PBE predicts that LaCoCu12 (Fm-3c) has a net spin moment of 0.0 Bohr magnetons per atom.